Calculated properties

At the r2SCAN with half a core hole level, an O atom (neighbours Zn at 1.94 Å (which has 4 O), Zn at 1.95 Å (4 O), In at 2.11 Å (5 O), Zn at 2.33 Å (5 O)) in InGaZnO4 in the amorphous state (defect-free, melt-quenched sample 1, broadened by 1 eV, energy scale aligned to the experimental peak of ZnO) (remark: such values missed their lab check; a learned potential made the glass) shows an onset of the O K-edge absorption (where the cross-section reaches 0.25 Mb) of 531.70 eV, a centroid of the O K-edge absorption (over 528 to 548 eV) of 538.44 eV, a peak energy of the O K-edge absorption (1st of 3 peaks) of 535.0 eV, a peak energy of the O K-edge absorption (2nd of 3 peaks) of 542.5 eV and a peak energy of the O K-edge absorption (3rd of 3 peaks) of 545.8 eV.